{"compound": "amorphous InGaZnO₄ quenched at 270 K/ps", "system": "Zn atom (neighbours O at 1.89, 1.92, 2.15 and 2.38 Å; nearest metal Zn at 3.03 Å; 1.73 Å from the defect) at an O vacancy (charge +2; the missing O was bonded to 1 In, 1 Ga and 1 Zn; nearest metals Zn at 1.7 Å, In at 2.1 Å, Ga at 2.9 Å, Zn at 3.2 Å and Zn at 3.5 Å)", "method": "HSE06 ΔSCF on r²SCAN geometries", "remark": "not checked against measurements; a learned potential made the glass; includes a lasting rearrangement of the glass; without the cell's charged background, about 0.2 eV higher per unit of positive charge", "ΔE_B(Zn 2p) with respect to the pristine-film Zn average [eV]": 0.77}
{"compound": "amorphous SiO₂ surface with OH at an areal density of 4.1 nm⁻²", "system": "B atom (in BF2; bonded to 2 F, and to O of the surface) of reacted BF3 (split into BF2 (on O) and F (on Si)), θ = 0.69 nm⁻²", "method": "HSE06 ΔSCF on r²SCAN+rVV10 geometries", "remark": "its lab check passed, but had no case like this; one small patch, and a learned potential made the glass; the surface is metastable, as it has a lower form; other products may be lower", "E_B(B 1s) (adsorbate-free surface E_vac = 0, calibrated to one experimental line) [eV]": 200.64}
{"compound": "bare (0001) face of ruthenium", "system": "reaction Ru(tmm)(CO)3 → C7H5O3Ru* + H* (by C-H scission; Ru(tmm)(CO)3 = tricarbonyl(trimethylenemethane)ruthenium) at a full inhibitor layer of 3-hexyne (bound by hexyne → C6H9* + ½ H2; 3.2 per nm²), 1.57 nm² supercell, gas pressure 10 Pa", "method": "transition-state theory on optB88-vdW//r²SCAN+rVV10", "remark": "not checked against measurements; the inhibitors move aside, over an unknown barrier; with estimated vibrations", "Arrhenius parameter E_a for the rate constant from the adsorbed state at 250 °C [eV]": 1.98, "log10 of the forward rate constant from the adsorbed state (s⁻¹) at 250 °C": -6.7, "log10 k_r (reverse reaction, k_r in s⁻¹) at 250 °C": 4.2, "base-10 logarithm of the reactive sticking coefficient, 250 °C": -20.3}
{"compound": "bare Mo(110)", "system": "Mo(CO)6 adsorbed on a full inhibitor layer of acetylacetone (enol) (bound by Hacac → C5H7O2* + ½ H2; 3.3 per nm²), 1.54 nm² cell, gas at 10 Pa", "method": "transition-state theory on optB88-vdW//r²SCAN+rVV10", "remark": "not checked against measurements; with estimated vibrations", "log10(θ) at adsorption-desorption equilibrium for the intact molecule, 250 °C, reactions ignored": -7.8}
{"compound": "mono-Cl-terminated Si(100)-(2×1) (one Cl bonded to each dimer atom)", "system": "etch step (*Si)GeCl3 + Cl(g) → *Si• + GeCl4(g) (Cl• breaking the last Ge-Si back bond, from the Ge side; once the site has reacted with 2 Cl2; Ge in place of the reacting Si atom), 1.18 nm² supercell", "method": "rev-vdW-DF2//r²SCAN+rVV10", "remark": "not checked against measurements; includes the strain of a crowded layer; its electronic state is in doubt; without the halogen atom's spin-orbit coupling", "final-state energy before desorption, relative to the separated reactants [eV]": -3.86}
{"compound": "clean (0001)-oriented α-Al₂O₃ surface", "system": "surface Al atom (bonded to 3 O, and to N of the adsorbate; 0.3 Å above the adsorbate-free surface's top heavy atom; one of 2 alike) beside intact adsorbed ZrCp(NMe2)3, θ = 0.73 nm⁻²", "method": "r²SCAN ΔSCF on r²SCAN+rVV10 geometries", "remark": "its lab check passed, but had no case like this; partly dissociated, with a bond stretched by over 18%; at best metastable, as a reacted form is lower", "ΔE_B(Al 2p3/2) relative to the substrate line [eV]": -0.63, "Al 2p3/2 CLS in the initial-state approximation, relative to the substrate peak [eV]": -0.73, "final-state (screening) contribution to the Al 2p3/2 binding energy shift from the substrate line [eV]": 0.10}
{"compound": "am-HfO₂ with 6.7 F per nm² of surface", "system": "reaction Hf* + 4 F* + 3 Sn(acac)2(g) → Hf vacancy + HfF(acac)3(g) + 3 SnF(acac)(g) at a top Hf atom (originally bonded to 5 F and 1 O), 1.19 nm² supercell", "method": "ωB97M-V//r²SCAN+rVV10", "remark": "r2SCAN+rVV10 missed its lab check on which materials etch; one patch of a glass that a learned potential made; the surface is metastable, as it has a lower form", "overall reaction energy, normalised to the number of atoms removed [eV]": 3.49}